Task: estimate the scalar-relativistic LDA result for a two-atom system of uncharged Se and Sb in free space (b = 0 trajectory on the lowest electronic state found, as a function of relative translational energy) (remark: not checked against measurements).
Answer: distance of closest approach (at 1000 eV) 0.667 Å and distance of closest approach (at 3000 eV) 0.4715 Å

Q: What does scalar-relativistic r²SCAN give for a two-atom system of uncharged N and Ge in free space (b = 0 trajectory on the lowest electronic state found, as a function of relative translational energy) (remark: not checked against measurements)?
A: The distance of closest approach (at 1000 eV) is 0.3837 Å and the distance of closest approach (at 3000 eV) is 0.2392 Å.

Q: What does scalar-relativistic Hartree-Fock give for the isolated neutral Bi–Bi diatomic system (b = 0 trajectory on the lowest electronic state found, as a function of relative translational energy) (remark: not checked against measurements)?
A: The distance of closest approach (at 1000 eV) is 0.838 Å and the distance of closest approach (at 3000 eV) is 0.621 Å.

Task: estimate the scalar-relativistic r²SCAN result for a two-atom system of uncharged F and Ar in free space (b = 0 trajectory on the lowest electronic state found, as a function of relative translational energy) (remark: not checked against measurements).
Answer: distance of closest approach (at 1000 eV) 0.3592 Å and distance of closest approach (at 3000 eV) 0.2202 Å

Task: estimate the scalar-relativistic r²SCAN result for an isolated pair of neutral Te and W atoms (lowest electronic state found, head-on collision, by centre-of-mass energy) (remark: not checked against measurements).
Answer: distance of closest approach (at 300 eV) 1.000 Å, distance of closest approach (at 1000 eV) 0.747 Å and distance of closest approach (at 3000 eV) 0.551 Å

Task: estimate the scalar-relativistic r²SCAN result for an isolated pair of neutral Zn and Hg atoms (lowest electronic state found, head-on collision, by centre-of-mass energy) (remark: not checked against measurements).
Answer: distance of closest approach (at 1 eV) 2.201 Å, distance of closest approach (at 3 eV) 1.964 Å, distance of closest approach (at 10 eV) 1.688 Å, distance of closest approach (at 30 eV) 1.432 Å, distance of closest approach (at 100 eV) 1.155 Å and distance of closest approach (at 300 eV) 0.908 Å

Task: estimate the scalar-relativistic LDA result for an isolated pair of neutral Ga and Ag atoms (lowest electronic state found, head-on collision, by centre-of-mass energy) (remark: not checked against measurements).
Answer: distance of closest approach (at 1 eV) 1.803 Å, distance of closest approach (at 3 eV) 1.718 Å, distance of closest approach (at 10 eV) 1.553 Å, distance of closest approach (at 30 eV) 1.349 Å, distance of closest approach (at 100 eV) 1.101 Å and distance of closest approach (at 300 eV) 0.864 Å

Q: What does scalar-relativistic ωB97M-V give for an isolated pair of neutral O and Te atoms (lowest electronic state found, head-on collision, by centre-of-mass energy) (remark: not checked against measurements)?
A: The distance of closest approach (at 1000 eV) is 0.4727 Å and the distance of closest approach (at 3000 eV) is 0.3053 Å.

Task: estimate the scalar-relativistic PBE0 result for a two-atom system of uncharged Se and Ru in free space (b = 0 trajectory on the lowest electronic state found, as a function of relative translational energy) (remark: not checked against measurements).
Answer: distance of closest approach (at 1 eV) 1.750 Å, distance of closest approach (at 3 eV) 1.686 Å, distance of closest approach (at 10 eV) 1.544 Å, distance of closest approach (at 30 eV) 1.354 Å, distance of closest approach (at 100 eV) 1.113 Å and distance of closest approach (at 300 eV) 0.878 Å

Q: What does scalar-relativistic ωB97M-V give for a two-atom system of uncharged Be and Ar in free space (b = 0 trajectory on the lowest electronic state found, as a function of relative translational energy) (remark: not checked against measurements)?
A: The distance of closest approach (at 1000 eV) is 0.2716 Å and the distance of closest approach (at 3000 eV) is 0.1473 Å.

Task: estimate the scalar-relativistic CCSD(T) result for an isolated pair of neutral He and Rh atoms (lowest electronic state found, head-on collision, by centre-of-mass energy) (remark: not checked against measurements; less sure, as one determinant describes the pair poorly).
Answer: distance of closest approach (at 3 eV) 1.298 Å

Q: What does scalar-relativistic LDA give for an isolated pair of neutral H and Re atoms (lowest electronic state found, head-on collision, by centre-of-mass energy) (remark: not checked against measurements; lacks spin-orbit coupling, which matters here)?
A: The distance of closest approach (at 1 eV) is 1.161 Å, the distance of closest approach (at 3 eV) is 1.091 Å, the distance of closest approach (at 10 eV) is 0.945 Å, the distance of closest approach (at 30 eV) is 0.759 Å and the distance of closest approach (at 100 eV) is 0.545 Å.

Q: What does scalar-relativistic Hartree-Fock give for a two-atom system of uncharged Te and Os in free space (b = 0 trajectory on the lowest electronic state found, as a function of relative translational energy) (remark: not checked against measurements)?
A: The distance of closest approach (at 300 eV) is 1.015 Å, the distance of closest approach (at 1000 eV) is 0.758 Å and the distance of closest approach (at 3000 eV) is 0.558 Å.

Task: estimate the scalar-relativistic LDA result for a two-atom system of uncharged H and Ba in free space (b = 0 trajectory on the lowest electronic state found, as a function of relative translational energy) (remark: not checked against measurements).
Answer: distance of closest approach (at 1 eV) 1.441 Å, distance of closest approach (at 3 eV) 1.319 Å, distance of closest approach (at 10 eV) 1.092 Å, distance of closest approach (at 30 eV) 0.844 Å, distance of closest approach (at 100 eV) 0.581 Å and distance of closest approach (at 300 eV) 0.3741 Å

Task: estimate the scalar-relativistic CCSD(T) result for a two-atom system of uncharged Rh and Hf in free space (b = 0 trajectory on the lowest electronic state found, as a function of relative translational energy) (remark: not checked against measurements).
Answer: distance of closest approach (at 300 eV) 0.935 Å and distance of closest approach (at 1000 eV) 0.712 Å

Task: estimate the scalar-relativistic MP2 result for a two-atom system of uncharged Ru and Tl in free space (b = 0 trajectory on the lowest electronic state found, as a function of relative translational energy) (remark: not checked against measurements).
Answer: distance of closest approach (at 300 eV) 0.991 Å and distance of closest approach (at 1000 eV) 0.747 Å